Simulation summary

| Crystal | Space group | Case | Theory | Remark | Result |
|---|---|---|---|---|---|
| TaRu | Cmmm | - | HSE06 hybrid DFT | - | DOS within ~0.2 eV of EF 0.628 states/eV per atom; average Fermi velocity 5.380 10⁵ m/s |
| Y2SiS | C2/m | - | MACE-MPA-0 (machine-learned potential) | - | atomic volume 23 Å³ per atom |
| Sr2H4SeS3 | Cm | - | TASK | doubtful | conduction-band effective mass 0.75 m_0 |
| Al2In3P3As2 | Imm2 | under biaxial strain of +1% in the (001) plane | HSE06 hybrid DFT | without LO-TO splitting | top zone-centre optical mode 413 cm-1 |
| SnTaNbO6 | Cm | +1% biaxial strain in the (001) plane | HSE06 hybrid DFT | - | atomic volume 15 Å³ per atom |
| MoAs2 | C2/m | +1.6% biaxial strain in the (001) plane | DFT (PBEsol) | - | lowest optical phonon frequency at Γ (imaginary shown as negative) 136.8 cm-1 |
| InCrBi2O6 | R3 | - | HSE06 hybrid DFT | - | atomic volume 13 Å³ per atom |
| AlGaInPTe3 | Cm | - | SCAN | doubtful: it includes the strain energy of another functional's geometry | E_f -0.4 eV per atom |
| Cd2SnSiP4 | I-4 | +1.2% biaxial strain in the (110) plane | PET-OMat-S (machine-learned potential) | - | energy relative to the unstrained structure 2.639 meV atom⁻¹; average in-plane stress (tensile positive) 1.448 GPa |
| MnAuPt6 | Fm-3m | - | WC | not the ground state; doubtful: it includes the strain energy of another functional's geometry | E_f -0.1 eV per atom |
| PbHgF6 | R-3 | - | PET-MAD-S 1.6 (machine-learned potential) | - | atomic volume 16 Å³ per atom |
| PtRu | P4/mmm | - | r2SCAN meta-GGA | - | crystal density 17.08 g/cm^3; mean nearest-neighbour (NN) spacing 2.718 angstrom; mean nearest-neighbour (NN) distance of platinum for a coordination number of 12 2.730 angstrom; mean nearest-neighbour (NN) distance of ruthenium for a coordination number of 12 2.730 angstrom |
| Cu5Ta | Cmmm | - | DFT (PBEsol) | - | E_f 0.2 eV per atom |
| AlGa4P4As | Imm2 | under biaxial strain of +0.8% in the (010) plane | r2SCAN meta-GGA | - | maximum distance from Ga to its first-shell neighbors 2.439 angstrom; strain perpendicular to the (010) plane -0.405 % |
| InSe | Pnnm | - | r²SCAN+rVV10 | - | atomic volume 26 Å³ per atom |
| ZnPb3S4 | P4/mmm | - | HSE06 hybrid DFT | - | calculated min. direct gap 0.778 eV; hole effective mass mh* harmonically averaged over directions 0.160 m_0; GH 25.27 GPa; Hill Young's modulus EH 64.59 GPa; C11 91.07 GPa; C12 47.24 GPa |
| HgGa2PbBr4 | C2/m | - | DFT (PBEsol) | without LO-TO splitting | top zone-centre optical mode 132 cm-1 |
| AlIrHfCa | F-43m | - | r2SCAN meta-GGA | without LO-TO splitting | top zone-centre optical mode 314 cm-1 |
| LaIn2BiTe4 | P2/m | +3.6% biaxial strain in the (001) plane | r2SCAN meta-GGA | - | cell parameter a 8.260 angstrom; b-axis lattice constant 4.756 angstrom; length of lattice vector c 7.993 angstrom; crystal density 6.124 g/cm^3; mean nearest-neighbour (NN) spacing 3.279 angstrom; minimum distance from Te to its nearest neighbors 3.229 angstrom |
| AuAgS | P21/m | under biaxial strain of +1% in the (100) plane | r²SCAN+D3(BJ) | - | atomic volume 22 Å³ per atom |
| Ag2ZnSnSe3S | Cm | - | PET-MAD-S 1.6 (machine-learned potential) | - | lowest optical phonon frequency at Γ (imaginary shown as negative) 36.65 cm-1 |
| Na4Zr2Se3S3 | Cm | - | r2SCAN meta-GGA | - | hole effective mass mh* harmonically averaged over directions 0.701 m_0; GH 15.39 GPa; Hill Young's modulus EH 40.73 GPa; Poisson's ratio (Voigt–Reuss–Hill average) 0.323; vL (polycrystal) 4.069 km/s |
| CrV3 | Immm | - | HISS | doubtful: it relaxed to a cell whose proportions differ from the given one's by over 8% | calculated bandgap energy 0.0 eV |
| InAuTi4C2 | P-6m2 | - | HSE06 hybrid DFT | - | atomic volume 14 Å³ per atom |